*SiCl(CH$_{3}$)$_{3}$ → *Si(CH$_{3}$)$_{3}$ + *Cl over Ni(111) by harmonic transition-state theory on RPBE//rev-vdW-DF2 (remark: the reactant is unbound in this method, so this means little) => log10 of the forward rate constant in s⁻¹ (200 °C) 0.7, log10 of the forward rate constant in s⁻¹ (300 °C) 2.7, log10 of the forward rate constant in s⁻¹ (400 °C) 4.1
tetragonal (P42/nmc) Hf0.5Zr0.5O2 with Al on 12.5% of the cation sites and compensating vacancies on 3.12% of the O sites, stress-free, one quasi-random Hf14Zr14Al4O62 cell by r²SCAN+rVV10 (remark: the tetragonal cell is distorted, and is tetragonal only on average) => mean Bader charge of Al 2.58 e, mean Bader charge of Hf 2.73 e, mean Bader charge of Zr 2.69 e, mean Bader charge of O -1.39 e
Si, V$_\text{Si}$–S$_\text{Si}$, charge +1, spin 1/2, about Cs symmetry, nucleus: Si with 4 Si at 2.35 to 2.36 Å, 5.92 Å from the atom with the most spin, mean of 2 alike by DD-PBE0 on HSE06 geometries (remark: the isotropic part lacks core polarization) => isotropic ²⁹Si hyperfine coupling a -11.1 MHz, axial ²⁹Si hyperfine coupling b (A∥ = a + 2b) -2.05 MHz
bare RuAl(110), surface Ru atom (bonded to 6 Al and 4 Ru, and to C of the adsorbate; 0.1 Å above the adsorbate-free surface's top heavy atom; one of 2 alike) beside intact adsorbed CH2, coverage 1.00 per nm² by r²SCAN ΔSCF on r²SCAN+rVV10 geometries (remark: its lab check passed, but had no case like this; its calibration, in a metal, may not carry over) => core-level Ru 3d5/2 binding energy (from the Fermi level, calibrated to one measured line) 278.97 eV
polar orthorhombic Hf$_{0.25}$Zr$_{0.75}$O$_{2}$ (S.G. 29, Pca21), 1.56% O site vacancies, uncompensated, zero stress, single Zr$_{24}$Hf$_{8}$O$_{63}$ SQS, single domain, axis 1 ∥ long axis, axis 3 ∥ P (fluorite reference) by DFT (PBEsol) (remark: not checked against measurements) => piezoelectric constant e33 -1.68 C/m², piezoelectric constant e31 -1.45 C/m², piezoelectric constant e32 -1.67 C/m², piezoelectric constant e15 -0.23 C/m², piezoelectric constant e24 0.75 C/m²
an extra Zn atom in amorphous SiOₓ with x = 1.75, charge 0, mean over cells' lowest sites by DFT (r2SCAN) (remark: not checked against measurements; the glass is a bond-switching model) => solution energy (against bulk Zn) 1.35 eV, solution energy (against a free Zn atom) -0.12 eV
one Ar atom on free-standing monolayer h-BN with a single N vacancy, the relaxed defect's two sides differ, and one is called the upper, in its physisorption well on the upper side by HSE06-D3(BJ) on r²SCAN+rVV10 geometries => net spin moment 1 μB, calculated gap between the filled and empty levels at Γ (in a periodic sheet of 71 atoms) 1.86 eV
isolated Ag⁰–Hf⁰ atom pair, head-on impact, CM-frame energies, lowest electronic state obtained by scalar-relativistic ωB97M-V (remark: not checked against measurements) => distance of closest approach (at 300 eV) 0.953 Å, distance of closest approach (at 1000 eV) 0.722 Å, distance of closest approach (at 3000 eV) 0.532 Å